Simulation summary

With PBE, we obtain for CoPd (P-3m1, no. 164) (remark: not the ground state) a largest spin moment on one atom of 1.870 μB. In experiments on CoPd (phase not stated), the ordered moment is 2 μB (for Co, neutron diffraction).
With MACE-MPA-0 (machine-learned potential), we obtain for CrMoN2 (P-3m1) (P-3m1 order with 62% unlike pairs) (remark: doubtful: the cells may differ in a second way, such as a distortion that only some of them made, so their differences needn't come from the stated change) an energy relative to the Cm order of -21.99 meV/atom.